Calculated properties

r2SCAN+rVV10 predicts that CaBaB₄F₁₆ (C2/m) has an average volume per atom of 11.4 Å³/atom.

r²SCAN gives the GaMg (010) surface (Cmcm) (9.8 Å film) a surface formation energy of 0.79 J m⁻².

r²SCAN predicts that vanadium trifluoride (VF₃) (Pnma) has a net magnetic moment μ of 0.50 Bohr magnetons per atom.

r²SCAN predicts that a neutral Sb vacancy in Sr2LaSbO6 (P21/c) (40-atom cell) has a total magnetic moment per cell of 5 μB and a maximum local spin moment of 0.759 μB.